[PBEsol] HfTa2CN2 [Immm]: electron-phonon resistivity at 300 K = 26.1 μΩ·cm
[r2SCAN] trigonal Pd2AgSn2 [P3m1]: electron-phonon resistivity at 300 K = 16.2 μΩ·cm
[PBEsol] rock-salt TiN [Fm-3m]: electron-phonon resistivity at 300 K = 14.1 μΩ·cm; vs experimental value: resistivity = 21.7 μΩ cm (face-centred cubic)
[PBEsol] SrPtSb [P-6m2] (remark: doubtful: two programs disagree under PBEsol): electron-phonon resistivity at 300 K = 28.5 μΩ·cm